DFT results

Compound; Case; Method; Remark; Transition level above valence band of bixbyite In2O3 (0/-1) [eV]
N-for-O substitution in the near-interface region of an a-Al2O3/bixbyite In2O3(001) stack; 0.1 Å into the bixbyite In2O3 from interface 1; DFT (r2SCAN); "one site in one model; the same calculation in HSE06 missed its lab check"; 1.23